Simulation summary

When NbMoS3 (P21/m) (+0.75% shear strain between [001] and [010]) is calculated with DFT-r2SCAN, the mean NN distance is 2.421 Å, the shortest S–X distance (X in the first shell) is 2.331 Å and the maximum first-shell bond length around sulfur is 2.793 Å.
When Cs3FeCo2F9 (P63/mmc) is calculated with DFT-r2SCAN, the magnetic moment per atom is 0.7 μB per atom.
We ran vdW-DF-C09 on Ni2GeSi (Pmn21) (+1% biaxial strain in the (010) plane) and found that its volume per atom is 13 Å^3/atom.
We ran DFT-PBE on monoclinic Sn3Ge4Te7 (C2/m, no. 12) (biaxially strained by +1.5% in the (010) plane) and found that its volume per atom is 30 Å^3/atom.
We ran GW (G₀W₀@PBE) on trigonal Al4Se3S (P3m1, no. 156) and found that its calculated electronic band gap is 2.0 eV.
We ran DFT-r2SCAN on monoclinic Ru5Mo (Cm, no. 8) and found that its volume per atom is 14 Å^3/atom.
We ran GW (G₀W₀@PBE) on hexagonal AlInO3 (P63/mmc, no. 194) (under biaxial strain of +1% in the (0001) plane, other dimensions fixed) and found that its calculated E_g^dir is 4.207 eV.
We ran PET-OMat-S (machine-learned potential) on trigonal NbZrHfN3 (P3m1, no. 156) and found that its volume per atom is 12 Å^3/atom.
When rhombohedral MgGeN2 (magnesium germanium nitride) (R-3m, no. 166) (at the lattice parameters of MgSnN2) is calculated with PET-OMat-S+D3(BJ) (machine-learned potential), the compression modulus is 77 GPa.
We ran RPBE on a 2D sheet of V2GeO2 and found that its D(E) averaged from about 0.2 eV below to about 0.2 eV above E_F is 0.535 states/eV per atom, its spin polarisation in the vicinity of the Fermi level is 59.03 % and its highest spin moment of any atom is 1.598 μ_B.
When Sr2HfZrO6 (P4/mmm) (on the lattice of Ba2HfZrO6) is calculated with DFT-PBE (remark: doubtful), the hole conductivity effective mass (directional harmonic mean) is 1.281 mₑ.
We ran DFT-PBE on chalcopyrite ZnGeP2 (I-42d) (-3% biaxial strain in the (001) plane) and found that its calculated electronic band gap is 1.0 eV. Experimentally, unstrained ZnGeP2 (I-42d) has a band gap of 2.2 eV.